Compound	Case	Functional	Mean length of the O-Mo bonds to the surface [Å]	Mean length of the C-Mo bonds to the surface [Å]	Mean Bader charge of a molecule's largest adsorbed fragment [e]	Change in the cell's dipole moment from the uninhibited surface (positive if its positive end points outward) [e Å]
bare Mo(110)	inhibitor layer of phenylphosphonic acid (bound by PhPO3H2 → PC6H6O3* + ½ H2), 1.54 nm² cell, 0.7 molecules per nm²	r2SCAN+rVV10	2.10	2.42	-1.86	0.55